DFT results

| Formula | Space group | System | Method | Result |
|---|---|---|---|---|
| BiSbSeTe2 | P21/m | uniaxially strained by +2.4% along [100], zero transverse strain | PBE+D3(BJ) | avg. NN distance r_NN 3.005 Å; minimum distance from Te to its nearest neighbors 2.968 Å; longest Te bond length in the first coordination shell 3.113 Å |
| copper indium selenophosphate (CuInP2Se6) | - | freestanding sheet, uniaxial strain ε_xx = +2%, x ∥ shortest lattice vector | GGA-PBEsol | avg. NN distance r_NN 2.300 Å; thickness excluding van der Waals radii 3.371 Å; minimum distance from Se to its nearest neighbors 2.206 Å; longest Se bond length in the first coordination shell 2.213 Å; transverse in-plane strain ε_trans -0.708 % |
| TiPd5 | F-43m | with the lattice vectors of ZrPd5 | GGA-PBE | avg. NN distance r_NN 2.751 Å; ⟨d⟩ from the Ti site to its 16 NNs 3.086 Å |
| chromium ditelluride (CrTe2) | - | freestanding sheet, uniaxially strained in-plane by +1%, normal to a shortest lattice vector | GGA-PBEsol | avg. NN distance r_NN 2.669 Å; thickness excluding van der Waals radii 3.297 Å; minimum distance from Cr to its nearest neighbors 2.669 Å; longest Cr bond length in the first coordination shell 2.676 Å; transverse in-plane strain ε_trans -0.501 % |
| ordered In0.5Ga1.5O3 | R3 | uniaxially strained by +2.4% along [0001], zero transverse strain | GGA-PBE | avg. NN distance r_NN 1.984 Å; minimum distance from In to its nearest neighbors 2.126 Å; longest In bond length in the first coordination shell 2.295 Å |
| Mn3Ir2Al3 | P-6m2 | uniaxially strained by +2% along [0001], zero transverse strain | GGA-PBE | avg. NN distance r_NN 2.534 Å; minimum distance from Al to its nearest neighbors 2.454 Å; longest Al bond length in the first coordination shell 2.817 Å |
| CuFe | P-6m2 | -3% (10-10) biaxial strain, out-of-plane dimension fixed | GGA-PBEsol | avg. NN distance r_NN 2.399 Å; minimum distance from Cu to its nearest neighbors 2.399 Å; longest Cu bond length in the first coordination shell 2.493 Å |
| V2WTi | Fm-3m | on the lattice of V2WMo | GGA-PBEsol | avg. NN distance r_NN 2.633 Å; ⟨d⟩ from the Ti site to its 8 NNs 2.633 Å |
| Ta2NbN3 | Imm2 | -2.25% uniaxial strain along [010], other dimensions held | GGA-PBEsol | avg. NN distance r_NN 2.192 Å; minimum distance from N to its nearest neighbors 2.187 Å; longest N bond length in the first coordination shell 2.204 Å |
| Y2GeSnO7 | Cm | -2.25% (010) biaxial strain, out-of-plane dimension fixed | GGA-PBE | avg. NN distance r_NN 1.909 Å; minimum distance from Ge to its nearest neighbors 1.740 Å; longest Ge bond length in the first coordination shell 1.804 Å |
| CdZnSeTe | R3m | -3.6% (10-10) biaxial strain, out-of-plane dimension fixed | GGA-PBE | avg. NN distance r_NN 2.517 Å; minimum distance from Se to its nearest neighbors 2.423 Å; longest Se bond length in the first coordination shell 2.622 Å |
| ReSSe | P-3m1 | on the lattice of WSSe | PBE+D3(BJ) | avg. NN distance r_NN 2.435 Å; ⟨d⟩ from the Re site to its 6 NNs 2.471 Å |
| ordered Ta0.5Nb0.5O2 | P21/c | +3.6% (100) biaxial strain, out-of-plane dimension fixed | r²SCAN | avg. NN distance r_NN 2.076 Å; minimum distance from Nb to its nearest neighbors 2.081 Å; longest Nb bond length in the first coordination shell 2.141 Å |
| SnMoTe4 | - | freestanding sheet | GGA-PBE | avg. NN distance r_NN 2.790 Å; thickness excluding van der Waals radii 3.683 Å; a 3.661 Å; lattice parameter b 7.198 Å; ⟨d⟩ from the Te site to its 3 NNs 2.909 Å |
| InAl2P2As | Imm2 | with the lattice vectors of GaAl2P2As | GGA-PBEsol | avg. NN distance r_NN 2.355 Å; ⟨d⟩ from the In site to its 4 NNs 2.515 Å |
| HfZrNi2Sn2 | R3m | +2% uniaxial strain along [0001], other dimensions held | DFT-LDA | avg. NN distance r_NN 2.601 Å; minimum distance from Ni to its nearest neighbors 2.598 Å; longest Ni bond length in the first coordination shell 2.656 Å |
| Ga4PAs2Sb | Pm | with the lattice vectors of In4PAs2Sb | GGA-PBE | avg. NN distance r_NN 2.646 Å; ⟨d⟩ from the Ga site to its 4 NNs 2.705 Å |
| cadmium gallate (CdGa2O4) | R3m | sheared by +1.5% between the [1-100] and [0001] axes | GGA-PBEsol | avg. NN distance r_NN 1.960 Å; minimum distance from Ga to its nearest neighbors 1.846 Å; longest Ga bond length in the first coordination shell 2.069 Å |
| NbWCo4 | P-6m2 | sheared by +3.6% between the [0001] and [1-100] axes | r²SCAN | avg. NN distance r_NN 2.440 Å; longest W bond length in the first coordination shell 2.905 Å |
| LuInGa2O6 | P-3m1 | with the lattice vectors of ScInGa2O6 | GGA-PBEsol | avg. NN distance r_NN 1.971 Å; ⟨d⟩ from the Lu site to its 6 NNs 2.184 Å |
| ordered In0.25Ga0.75Te | P3m1 | with the lattice vectors of InGa3Se4 | r2SCAN+D3(BJ) | avg. NN distance r_NN 2.519 Å; ⟨d⟩ from the Te site to its 3 NNs 2.609 Å |
| ScGeInTe4 | - | sheet | GGA-PBEsol | avg. NN distance r_NN 2.829 Å; thickness excluding van der Waals radii 11.01 Å; a 4.038 Å; ⟨d⟩ from the In site to its 6 NNs 2.999 Å |
| wolframite-type scandium niobate | - | with the lattice vectors of YNbO4 | GGA-PBEsol | avg. NN distance r_NN 1.978 Å; ⟨d⟩ from the Sc site to its 8 NNs 2.391 Å |
| PtFeNi2 | Pmmm | with the lattice vectors of MnFeNi2 | GGA-PBEsol | avg. NN distance r_NN 2.399 Å; ⟨d⟩ from the Pt site to its 12 NNs 2.507 Å |
| příbramite (CuSbSe2) | Pnma | +2.4% biaxial strain in the (010) plane, other dimensions held | GGA-PBE | avg. NN distance r_NN 2.498 Å; minimum distance from Se to its nearest neighbors 2.446 Å; longest Se bond length in the first coordination shell 2.775 Å |
| Pd3Fe | Pm-3m | with the lattice vectors of Ni3Fe | GGA-PBE | avg. NN distance r_NN 2.507 Å; ⟨d⟩ from the Pd site to its 12 NNs 2.507 Å |
| chromium orthovanadate (CrVO4) | Cmmm | uniaxially strained by -3% along [001], zero transverse strain | GGA-PBE | avg. NN distance r_NN 1.897 Å; minimum distance from O to its nearest neighbors 1.895 Å; longest O bond length in the first coordination shell 1.932 Å |
| InBP2 | P-3m1 | on the lattice of ScBP2 | r²SCAN | avg. NN distance r_NN 2.243 Å; ⟨d⟩ from the In site to its 6 NNs 2.622 Å |
| PdNi6 | R-3 | sheared by +2.25% between the [1-100] and [0001] axes | GGA-PBE | avg. NN distance r_NN 2.475 Å; minimum distance from Pd to its nearest neighbors 2.551 Å; longest Pd bond length in the first coordination shell 2.586 Å |
| cesium chromium tribromide (CsCrBr3) | C2/m | with the lattice vectors of CsCrCl3 | GGA-PBEsol | avg. NN distance r_NN 2.768 Å; mean first-shell distance ⟨R⟩ for the Br site 2.578 Å |
| Ni4SiGe3 | Pm | -2.4% biaxial strain in the (100) plane, other dimensions held | GGA-PBEsol | avg. NN distance r_NN 2.285 Å; minimum distance from Si to its nearest neighbors 2.239 Å; longest Si bond length in the first coordination shell 2.384 Å |
| Ta4Nb2N3 | Cm | +2% biaxial strain in the (001) plane, other dimensions held | r²SCAN | avg. NN distance r_NN 2.177 Å; minimum distance from Ta to its nearest neighbors 2.170 Å; longest Ta bond length in the first coordination shell 2.190 Å |